- Nb₁₆CuPt (Cmmm, #65), +2.4% biaxial strain in the (010) plane: DFT-PBEsol density of electronic states g(E) within roughly 0.4 eV on either side of the Fermi level 0.975 states/eV per atom, energy difference ΔE with respect to the unstrained lattice 13.01 meV per atom, mean in-plane stress σ∥ (positive = tensile) 4.785 GPa
- TaVSi (P-62m): PET-OMat-S (machine-learned potential) bulk modulus B0 195 GPa
- BaCe4Y4 (I4/mmm): DFT-PBEsol density of electronic states g(E) within roughly 0.2 eV on either side of the Fermi level 2.490 states/eV per atom, G_VRH 20.90 GPa, Young's modulus (Voigt–Reuss–Hill average) 52.03 GPa, elastic stiffness coefficient c11 73.68 GPa, elastic stiffness coefficient c12 1.25 GPa, elastic stiffness coefficient c13 26.71 GPa
- PdN₂F₁₄ (I4/m, #87), +4.5% biaxial strain in the (001) plane: DFT (LDA) calculated minimum direct band gap 2.326 eV
- MgSnSe₂ (P6̄m2, #187): DFT-PBEsol average volume per atom 28.8 A^3/atom
- SrCF (C2/m, #12): SevenNet-l3i5 (machine-learned potential) enthalpy of formation -2.01 eV/atom
- W₅Sb₄ (I4/m, #87): DFT-r2SCAN density of electronic states g(E) within roughly 0.2 eV on either side of the Fermi level 0.602 states/eV per atom
- Ni₃Ag₂In (C2, #5): optPBE-vdW density of electronic states g(E) within roughly 0.2 eV on either side of the Fermi level 0.861 states/eV per atom